First-principles data

crystal	theory	remark	formation energy relative to CH4(g) and H2(g) [eV]
adsorbed C2H5 on Rh(100)	RPBE//rev-vdW-DF2	the same calculation in rev-vdW-DF2 missed its lab check	1.70